Simulation summary

Co2Rh (10-10) (P-3m1), film thickness 11.3 Å by DFT (PBE) => magnetic moment 1.39 μB per atom
cerium monosilicide (010) (Pnma), film thickness 5.8 Å by DFT (PBEsol) => magnetic moment 0.51 μB per atom
AlCo4SiO8 (F-43m) by r2SCAN meta-GGA => magnetic moment 0.93 μB per atom
WV2MoO10 (P-4) by LAK => magnetic moment 0.14 μB per atom
Ir2WMoO8 (P-1) by TPSS => magnetic moment 0.11 μB per atom
FeNi3, (111) slab, approximately 8 Å thick, with Pt on the outermost Ni sites by DFT (PBEsol) => magnetic moment 1.08 μB per atom
CoMnP (010) (Pnma), film thickness 5.2 Å by DFT (PBE) => magnetic moment 1.02 μB per atom
L10 PtNi (110), film thickness 7.6 Å by DFT (PBEsol) => magnetic moment 0.47 μB per atom
MnCdCl4 (C2/m) by DFT-LDA => magnetic moment 0.83 μB per atom
CdCuSeSO8 (Cm) by DFT (PBE) => magnetic moment 0.08 μB per atom
PdCo (11-20) (R-3m), film thickness 4.0 Å by DFT (PBE) => magnetic moment 1.15 μB per atom
rutile vanadium dioxide (001), film thickness 7.0 Å by DFT (PBE) => magnetic moment 0.20 μB per atom
CuNiCo, (100) slab, thickness ≈ 12 Å, indexed as {0001} in the underlying hexagonal cell by r2SCAN meta-GGA => magnetic moment 0.81 μB per atom
MnCoLuSi2 (I-4m2) by DFT (PBE) => magnetic moment 0.38 μB per atom
Fe2Li2PSb (P4mm) by DFT (PBE) => magnetic moment 0.11 μB per atom
NiFe2OsB4 (Pm) by DFT (PBEsol) => magnetic moment 0.28 μB per atom
Cr2BaAs2 (101) (I4/mmm), film thickness 3.8 Å by DFT (PBEsol) (remark: not the ground state) => magnetic moment 1.60 μB per atom
Ni3MgK4F12 (Im-3m) by r2SCAN0 (remark: not the ground state) => magnetic moment 0.30 μB per atom
FeNi (110) (P4/mmm), film thickness 6.9 Å by DFT (PBEsol) => magnetic moment 1.66 μB per atom
Ni (Fm-3m) by DFT (PBE) => magnetic moment 0.61 μB per atom; vs measured: saturation moment per atom 0.61 μB (fcc, 0 K)
B2 FeCo (110), film thickness 9.9 Å by DFT-LDA => magnetic moment 2.20 μB per atom
NiZnRb2Cl6 (P-3m1) by optB88-vdW => magnetic moment 0.20 μB per atom
Cr2AsSb (100) (Pmn21), film thickness 3.6 Å by DFT (PBEsol) => magnetic moment 1.33 μB per atom
Fe5Co (Cmmm), (010) surface, 4.0 Å film by DFT (PBE) => magnetic moment 2.54 μB per atom